DFT results

HSE06 predicts that O vacancy near the amorphous La$_{2}$O$_{3}$/amorphous SiO$_{2}$ interface (layer: amorphous SiO$_{2}$, distance from interface 2: 4.6 Å, bonded atoms: 2 Si) (remark: one site in one model; a metastable level; includes a wider rearrangement of the stack; not converged with the cell's size; this method missed its lab check) has a transition level above valence band of amorphous La2O3 (+1/0) of 0.14 eV, a transition level below conduction band of amorphous La2O3 (+1/0) of 4.59 eV, a transition level above valence band of amorphous SiO2 (+1/0) of 2.34 eV and a transition level below conduction band of amorphous SiO2 (+1/0) of 5.13 eV.
TASK predicts that hydrogen interstitial close to the amorphous La$_{2}$O$_{3}$/amorphous HfO$_{2}$ interface (depth of 2.6 Å in amorphous HfO$_{2}$ from interface 1, 1 O neighbor(s) in charge state +1, 1 Hf and 2 La neighbor(s) in charge state -1) (remark: one site in one model; a metastable level in HSE06; the H stays a proton, with its electrons on the stack's own atoms; not converged with the cell's size; a charge may be bound only by the small cell; the same calculation in HSE06 missed its lab check) has a transition level above valence band of amorphous La2O3 (+1/0) of 3.90 eV.